DFT results

Y3SbP2 [Immm] by r²SCAN+rVV10 (remark: doubtful: it includes the strain energy of another functional's geometry) -> excess enthalpy over a mechanical mixture of Fm-3m YSb and Fm-3m YP 59.33 meV/atom
(100)-oriented C3Hf2N3Zr4 surface [C2/m, No. 12], 9.8 Å thick by DFT-PBE -> vacuum work function 3.19 eV
(11-20)-oriented AsBr2Pb2Rb surface [P-6m2, No. 187], 8.6 Å thick by DFT (r2SCAN) -> conduction band minimum below the vacuum level 3.17 eV
(010)-oriented Ge2STe surface [Cm, No. 8], 11.9 Å thick by hybrid DFT (HSE06) -> conduction band minimum below the vacuum level 3.93 eV